Computed values

formula	symmetry	functional	reflectance (450 nm) [%]	reflectance (550 nm) [%]	reflectance (633 nm) [%]	reflectance (650 nm) [%]
Au2In3Ga9	Immm, No. 71	DFT-r2SCAN	81	81	80	80
Cu5Zn4	I4/mmm, No. 139	DFT-r2SCAN	53	54	93	94
L12 TiAl3	Pm-3m, No. 221	DFT-r2SCAN	45	49	44	43
LaZn2Ge2	I4/mmm, No. 139	DFT-r2SCAN	58	61	64	65